First-principles data

With HSE06 on r2SCAN geometries, we obtain for an O atom (bonded to 2 In and 1 Ga at 1.84 to 2.19 Å) in amorphous In-Ga-Zn oxide (In:Ga:Zn = 3:1:1) (defect-free, quenched sample 8) (remark: such values missed their lab check; a learned potential made the glass) a NQCC C_Q for ¹⁷O of 4.91 MHz.